Computed values

According to DFT (r2SCAN), CuAuS in Pbcm has a formation energy per atom of -0.14 eV per atom.
At the r2SCAN+U level, V2ScO6 in Cm shows a formation energy per atom of -2.81 eV per atom.
According to DFT (r2SCAN), V2TiC2 in Immm has a formation energy per atom of -0.73 eV per atom.
At the DFT (r2SCAN) level, ScZr3O in Pm-3m shows a formation energy per atom of -1.15 eV per atom.